{"compound": "Mn2Ge", "space_group": "P63/mmc", "system": "+4.5% shear strain between [0001] and [11-20]", "method": "DFT-LDA", "density of states within about 0.2 eV of the Fermi energy [states/eV per atom]": 1.116, "spin polarisation of the electronic states near the Fermi level [%]": -23.15, "maximum spin magnetic moment on a single atom [μ_B]": 2.372}
{"compound": "MgPtPdGa", "space_group": "Pmmm", "method": "SCAN", "density of states within about 0.2 eV of the Fermi energy [states/eV per atom]": 0.281, "avg. Fermi velocity v_F [10⁵ m/s]": 8.777}